First-principles data

Formula  Case  Method  Remark  Result
interstitial Cl in a stack of monoclinic HfO2(001) sandwiched between Ti3AlC(001) electrodes  d = 1.9 Å from the electrode's outermost plane, interface 1, 7.5×10¹³ cm^-2  HSE  one site in one model; includes a false magnetism of the electrode  number of electrons donated to the metal gate by the defect, Bader partitioning -0.62; charge state of the Cl atom by Bader charge partitioning -0.92 e
Al-for-Zr substitution in the TiN(001)/a-ZrO2/TiN(001) stack (excess O: 5.2 nm⁻²)  interface 1, 2.5 Å from the electrode's outermost plane, site bonded to 1 N and 6 O, 8.6×10¹³ /cm²  LAK  one site in one model  number of electrons donated to the metal gate by the defect, Bader partitioning -0.40; charge state of the Al atom by Bader charge partitioning 2.59 e
interstitial O in a stack of amorphous HfO2 and amorphous SiO2 between TiN(001) electrodes with 1.7 more O per nm²  4.2 Å from the electrode's outer plane at interface 1 (with the amorphous HfO2), in the amorphous HfO2, 8.6×10¹³ per cm²  HSE  one site in one model; the defect moves or rebonds away from this site  number of electrons donated to the metal gate by the defect, Bader partitioning -0.91; nearest-neighbor distance of the O atom, to Hf 2.010 Å; charge state of the O atom by Bader charge partitioning -1.31 e